DFT results

Crystal  Symmetry  Case  Method  Result  lab value
Li6Au3Tl  P2_1/m  -  r²SCAN  formation energy -0.44 eV atom⁻¹  -
CaYZn10  Pmmm  -  r²SCAN  shear modulus μ 53 GPa; Young modulus 131 GPa  -
Hf2Co  I4/mcm  (310) facet  r²SCAN  workfunction 3.80 eV  -
Ba7Bi3O2  I4/mmm  -  r²SCAN  net magnetic moment μ 0.00 μ_B/atom  -
scandium monotelluride  Fm-3m  -  r²SCAN  net magnetic moment μ 0.00 μ_B/atom  -
Pu2C3-type diyttrium tricarbide  -  -  r²SCAN  formation energy -0.39 eV atom⁻¹  -
Y2AsS  R-3m  -  r²SCAN  electrical resistivity of a square nanowire 8 nm wide at room temperature (r2SCAN, with any SOC correction) 38.5 uOhm cm; Drude relaxation time at room temperature (r2SCAN, with any spin-orbit correction) 11.1 fs; ρ_ph(77 K) from Ziman's formula (r2SCAN, with any SOC correction) 2.47 uOhm cm; Drude plasma frequency from r2SCAN, SOC-corrected where applicable 5.00 eV; temperature coefficient of the phonon-limited resistivity at room temperature (r2SCAN, with any spin-orbit correction) 0.368 % per K; maximum-to-minimum directional resistivity ratio from r2SCAN with any spin-orbit coupling correction 1.16  -
digallium pentatelluride  I4/m  -  r2SCAN+rVV10  lattice thermal conductivity κ_a at room temperature from r2SCAN BTE calculations 2.54 W/(m·K); lattice contribution to the thermal conductivity along b at room temperature (Boltzmann transport, r2SCAN meta-GGA) 2.54 W/(m·K); κ_L along c at room temperature (r2SCAN-BTE) 4.27 W/(m·K); κ-weighted median phonon MFP (r2SCAN, BTE, 300 K) 55.8 nm; r2SCAN-BTE orientationally averaged lattice thermal conductivity at room temperature in the isotopically pure limit 3.17 W/(m·K); proportion of heat-carrying phonon scattering due to four-phonon interactions in an r2SCAN BTE calculation at room temperature 7.3 %  -
Fe2Zn  P-3m1  (01-11) facet  r²SCAN  γ_surf 1.86 J/m²  -
caesium hexafluorogermanate  Fm-3m  -  HSE  calculated min. direct gap 8.63 eV; mass per unit volume 3.96 g cm⁻³; decomposition energy ΔE_d (compound minus competing phases) -68 meV atom⁻¹  density = 4.1 g/cm³ (I1_1)
Mg2FeNb2O8  C2/c  -  r2SCAN+U  shear modulus μ 62 GPa; Young modulus 163 GPa  -
SnAs4O12  Pbcn  gap: HSE06, wavelength: 589, thickness: 500  r2SCAN with spin-orbit coupling, by independent particles and with the shift to HSE06's gap  variation of the optical absorption onset with polarisation (SOC included) 0.31 eV; α at 589 nm with spin–orbit interaction 0 per μm; solar cell efficiency limit η_max at 500 nm absorber thickness including spin-orbit interaction 0.0 %; ε_∞ (IPA+SOC) 3.07; constringence including spin-orbit effects 42.3  -